hexagonal gallium nitride, nearest-neighbor Mg_Ga–V_N pair, charge +1, spin 1/2, about Cs symmetry, nucleus: Ga with 3 N at 1.89 to 1.90 Å, with the most spin, mean of 2 alike by r2SCAN on HSE06 geometries (remark: this charge is never the stable one) => ⁶⁹Ga nuclear quadrupole coupling eQV_zz/h 76.0 MHz, Voronoi atomic spin population ρ 0.173 electrons